Calculated properties

| crystal | symmetry | theory | remark | maximum zone-center phonon frequency (no LO-TO splitting) [cm^-1] |
|---|---|---|---|---|
| AgCuCl₂ | R3̄m | PET-OMat-S (machine-learned potential) | without LO-TO splitting | 198 |
| Ga₃Li | Pm3̄m | PET-OMAD-S (machine-learned potential) | without LO-TO splitting | 328 |